[B3LYP] Zn16Ga7BO16N8 (Pm): energy of formation = -1.26 eV per atom
[r²SCAN+rVV10] ZnAl4As4Se (R3m): energy of formation = -0.65 eV per atom
[r²SCAN+rVV10] LiBaGe2 (Pnma): energy of formation = -0.63 eV per atom
[DFT-r2SCAN] CaCe2B2N4 (Immm): energy of formation = -1.48 eV per atom
[r²SCAN+rVV10] Ag16InGa8Al7Te32 (I-4): energy of formation = -0.34 eV per atom
[rev-vdW-DF2] TlSbO2 (C2/c): energy of formation = -1.16 eV per atom
[HSEsol] CuNi7S16 (P-1): energy of formation = -0.58 eV per atom
[DFT-r2SCAN] KBaNi4P4 (P4/mmm): energy of formation = -0.72 eV per atom
[DFT-r2SCAN] Y3BiO7 (Cmcm): energy of formation = -2.99 eV per atom
[DFT-r2SCAN] YNiGa (Pnma): energy of formation = -0.66 eV per atom
[DFT-r2SCAN] ZrAl2Si (I-4m2): energy of formation = -0.46 eV per atom
[r²SCANh] alpha-AgGaO2 (R-3m): energy of formation = -1.43 eV per atom
[DFT-HSE06] GdBiO3 (R-3): energy of formation = -2.28 eV per atom
[r²SCAN+U] Lu2MnZrO6 (P21/c): energy of formation = -3.46 eV per atom
[DFT-r2SCAN] Ca2Ni6P3 (P-62m): energy of formation = -0.70 eV per atom
[DFT-r2SCAN] CaTi2SnO6 (Amm2): energy of formation = -2.97 eV per atom
[DFT-r2SCAN] sudburyite (PdSb) (P63/mmc): energy of formation = -0.43 eV per atom
[DFT-HSE06] Y3AlO6 (Cmc21): energy of formation = -3.58 eV per atom
[HSE06+D3] YInS3 (P21/m): energy of formation = -1.48 eV per atom
[r²SCAN+rVV10] Ba3Sc2F12 (P4/mbm): energy of formation = -4.33 eV per atom
[r²SCAN+rVV10] Hf5Pt (P4/mmm): energy of formation = -0.34 eV per atom
[r²SCAN+U+rVV10] TlFeMo2O8 (Pnma): energy of formation = -1.77 eV per atom
[DFT-r2SCAN] Y2MnAl3 (R-3m): energy of formation = -0.51 eV per atom
[r²SCAN+U] CuNi7Ta16O48 (P-1): energy of formation = -2.77 eV per atom